diamond cubic elemental silicon (space group Fd-3m, #227) by PBEsol -> a 5.432 angstrom, density ρ 2.327 g/cm3, mean nearest-neighbour (NN) spacing 2.352 angstrom, average nearest-neighbor distance around Si (CN = 4) 2.352 angstrom [experiment: a = 5.43 Å (298 K), density = 2.33 g/cm³ (bulk)]